First-principles data

## BiClO2Sr (space group P4/mmm, #123)
r2SCAN+rVV10 results
frequency of the lowest-lying optical mode: 20 cm-1
highest phonon frequency at Γ with the non-analytical term correction: 522 cm-1
combined spectral width of the hyperbolic regions: 257 cm-1

## Al4As3CuSe2 (space group I-4m2, #119)
HSE06 hybrid DFT results
calculated energy band gap: 1.89 eV